Computed values

| crystal | symmetry | case | theory | remark | result |
|---|---|---|---|---|---|
| bare MgO (100) substrate | - | C atom (in C5H7O2; bonded to 3 H and C; one of 2 alike) of reacted acetylacetone (enol) (split into C5H7O2 (on Mg) and H (on O)), 0.71 nm⁻² coverage | PBEsol ΔSCF on r2SCAN+rVV10 geometries | other products may be lower | C 1s BE (vs. E_vac of the adsorbate-free surface, one-point calibration to experiment) 289.51 eV |
| P21/c-Hf0.5Zr0.5O2 | - | epitaxial constraint: polar phase (011), biaxial strain -3%, orientation of lowest energy for this phase, 1 SQS, Hf16Zr16O64 | r2SCAN+rVV10 | - | ⟨Z*⟩ of Hf 5.20 e; ⟨Z*⟩ of Zr 5.27 e; ⟨Z*⟩ of O -2.62 e |
| beta-molybdenum disilicide | - | point defect P_Si, under the most favourable growth conditions for the dopant, Δμ_P = -0.27 eV and Δμ_Si = -0.09 eV relative to the elemental phases | r2SCAN with HSE06 band edges | an unsure finite-size correction; not checked against measurements | formation energy E_f of the defect with charge +1 for a Fermi level at the top of the valence band 0.85 eV; formation energy for E_F in the middle of the band gap 1.12 eV |
| beta-silicon nitride | P63/m | point defect Be_Si, defects of charge -2, no scattering by free electrons or holes, mean over crystal directions | r2SCAN + T-matrix and Boltzmann transport | this method missed its lab check on dopants that give free carriers; the defect's scattering is probably a little low; the change in the bonds probably reaches beyond the atoms calculated; this method makes the pure crystal's conductivity far too high; a defect's relative effect may be much too large | defect density required to reduce the lattice thermal conductivity by 10% at 300 K 3.5e+19 cm⁻³; defect density required to reduce the lattice thermal conductivity by 50% at 300 K 5.8e+20 cm⁻³ |
| amorphous Si36F8O68 representing fluorosilicate glass (SiOF) with 7 at.% F | - | one N2 molecule, diffusion bottleneck of a single cell, in an Si11O11 ring, centered 2.09 Å from the closest atom of the guest-free glass, closest contact d(N–O) = 2.66 Å | r2SCAN+rVV10 | the glass is a bond-switching model | distance covered in the barrier-crossing hop 8.8 angstrom; maximum host-atom displacement between the endpoints of the migration step 0.3 angstrom; hopping barrier for that one jump from its shallower minimum, using coarser settings 0.70 eV; diffusion barrier of that individual hop from its more stable site, with coarser settings 0.83 eV |
| gas-phase ion-pair dissociation e⁻ + OCH3 → CH3⁺ + O⁻ + e⁻ | - | parent molecule: methoxy radical | B2GP-PLYP-D3(BJ)//ωB97X-D3(BJ) | not checked against measurements | thermochemical threshold at 0 K 12.14 eV |
| Σ53 (6-41)[11-2] symmetric tilt grain boundary in CsCl-type RuAl | - | - | DFT (r2SCAN) | - | largest interstitial site radius, taken to the nearest atomic centre rather than the atom's surface 2.25 angstrom |
| the gas-phase dissociative electron attachment e⁻ + ReOF4 → ReOF3⁻ + F | - | - | B2GP-PLYP-D3(BJ)//ωB97X-D3(BJ) | not checked against measurements | thermochemical threshold at 0 K 1.77 eV |